Computed values

Task: estimate the MACE-MPA-0 (machine-learned potential) result for lithium iron nitride [Ibam].
Answer: energy of formation -0.42 eV per atom

Task: estimate the DFT (PBEsol) result for Sr$_{6}$CN$_{2}$Se [P4/mmm].
Answer: energy of formation -0.38 eV per atom

Q: What does r2SCAN meta-GGA give for Co$_{5}$Al$_{2}$Cu [P3m1] (remark: doubtful: it includes the strain energy of another functional's geometry)?
A: The energy of formation is -0.05 eV per atom.

Task: estimate the DFT (PBE) result for NiAg [Pm$\bar{3}$m].
Answer: energy of formation 0.34 eV per atom

Task: estimate the DFT (PBEsol) result for In$_{2}$Ga$_{2}$As$_{3}$Bi [P3m1].
Answer: energy of formation -0.09 eV per atom

Task: estimate the DFT-LDA result for Au$_{4}$Cu$_{5}$Sn$_{3}$ [P3m1] (remark: doubtful: it includes the strain energy of another functional's geometry).
Answer: energy of formation 0.04 eV per atom

Task: estimate the PET-MAD-S 1.6 (machine-learned potential) result for PbSnSeTe [P4/mmm].
Answer: energy of formation -0.43 eV per atom

Q: What does PBE+D3(BJ) give for GaAlS3 [R-3c] (remark: doubtful: it includes the strain energy of another functional's geometry)?
A: The energy of formation is -0.85 eV per atom.

Task: estimate the DFT (PBEsol) result for β-NaFeO2-type lithium gallium selenide.
Answer: energy of formation -0.88 eV per atom

Q: What does PBE+U give for Co$_{2}$S$_{2}$O$_{9}$ [Fdd2]?
A: The energy of formation is -1.00 eV per atom.

Q: What does BLYP give for Co3NiFe4 [Im-3m] (remark: doubtful: it includes the strain energy of another functional's geometry)?
A: The energy of formation is -0.01 eV per atom.

Q: What does DFT (PBE) give for magnesium manganite [Fddd]?
A: The energy of formation is -2.01 eV per atom.

Task: estimate the DFT (PBEsol) result for ScAlSiO [R$\bar{3}$m].
Answer: energy of formation -1.46 eV per atom

Q: What does DFT (PBE) give for Cu$_{3}$In$_{2}$AlO$_{6}$ [C2/m]?
A: The energy of formation is -1.42 eV per atom.

Task: estimate the AM05 result for VFeC [P3m1] (remark: doubtful: it includes the strain energy of another functional's geometry).
Answer: energy of formation -0.19 eV per atom

Task: estimate the r2SCAN meta-GGA result for W$_{3}$NbSe$_{2}$Te$_{6}$ [Pm] (remark: doubtful: it includes the strain energy of another functional's geometry).
Answer: energy of formation -0.28 eV per atom